Simulation summary

HSE06 with spin–orbit coupling run on In0.125Al0.625Ga0.25N/Al0.8125In0.1875N heterojunction, (10−10) orientation, at the in-plane lattice constant of AlN (remark: the electron barrier from the first layer into the second missed its lab check) finished: calculated second layer's gap = 4.041 eV
HSE06 with spin–orbit coupling run on Ga0.875Al0.125N/In0.3125Al0.5625Ga0.125N heterojunction, (0001) orientation, at the in-plane lattice constant of ZnO (remark: the electron barrier from the first layer into the second missed its lab check) finished: calculated second layer's gap = 3.017 eV
HSE06 with spin–orbit coupling run on In0.1875Al0.8125As0.6875Sb0.3125/InAs0.6875Sb0.3125 on GaSb(001) finished: calculated second layer's gap = 0.097 eV
HSE06 with spin–orbit coupling run on Al0.6875Ga0.3125N/In0.1875Al0.8125N on GaN(0001) (remark: the electron barrier from the first layer into the second missed its lab check) finished: calculated second layer's gap = 3.908 eV